Simulation summary

According to GFN1-xTB (tight binding), orthorhombic ordered Ga₀.₂₅Al₀.₇₅P₀.₂₅As₀.₇₅ [Amm2, no. 38] (+3% (001) biaxial strain) has a strain energy per atom of 9.701 meV/atom and an avg. in-plane stress (+ = tension) of 2.254 GPa.